LiAgCl₂ (No. 166)
functional: SevenNet-0 (machine-learned potential)
lowest zone-centre optic mode frequency (negative when imaginary): 54.46 cm⁻¹

CaBGeC (No. 129)
functional: MACE-MPA-0 (machine-learned potential)
lowest zone-centre optic mode frequency (negative when imaginary): -63.75 cm⁻¹

AgCoO₂ (silver cobalt oxide) (No. 166), under uniaxial strain of -0.75% in the [0001] direction
functional: r2SCAN
volume per atom: 10.8 Å^3/atom

ordered In₀.₅Ga₀.₂₅Al₀.₂₅Sb (No. 8)
functional: r2SCAN
theoretical density: 5.265 g/cc
nearest-neighbor distance averaged over all atoms: 2.708 Å
unit cell dimension a: 14.89 Å
unit-cell parameter b: 4.489 Å
lattice parameter c: 7.795 Å
angle between the a and c axes of the conventional cell: 99.93 °

SnZnSeTe (R3m)
functional: PET-OMAD-S (machine-learned potential)
volume per atom: 24.3 Å^3/atom

cubic perovskite barium zirconate
functional: GW (G₀W₀@PBE)
computed band gap E_g: 4.68 eV
measured: band gap 5.3 eV (cubic perovskite)

InCoO₃ (No. 194)
functional: PW91
volume per atom: 11.5 Å^3/atom

ordered ZnSe₀.₅Te₀.₅ (No. 156)
functional: PBEsol
average electron effective mass: 0.10 m0

macedonite (lead titanate), under biaxial strain of +1.5% in the (001) plane
functional: LDA
computed band gap E_g: 1.53 eV

ZnO (zinc oxide), sheet
functional: LDA
CBM depth below vacuum: 3.66 eV

ordered MgSe₀.₂₅Te₀.₇₅ (No. 156)
functional: PBEsol
average electron effective mass: 0.20 m0

Ti₃Mo₃C₂N₄ (No. 164)
functional: r2SCAN
volume per atom: 10.2 Å^3/atom